Computed values

a 3-atom Ag cluster on Rh(111), lowest heaped or upright form by PBEsol -> d_min(Ag-Ag) in the cluster 2.64 Å, shortest interatomic distance to Rh in the surface 2.70 Å, overall charge state of the cluster from Bader charge analysis 0.14 e, cluster-projected net spin moment, Hirshfeld scheme 0.0 μB, binding energy of the cluster to the surface, relative to the free cluster in the same frozen geometry (positive if bound) 4.60 eV
Ag_4 cluster on the clean RuAl(110) surface, most stable 3D or vertical isomer by PBEsol -> d_min(Ag-Ag) in the cluster 2.69 Å, shortest interatomic distance to Al in the surface 2.63 Å, overall charge state of the cluster from Bader charge analysis -0.56 e, cluster-projected net spin moment, Hirshfeld scheme 0.0 μB, binding energy of the cluster to the surface, relative to the free cluster in the same frozen geometry (positive if bound) 6.49 eV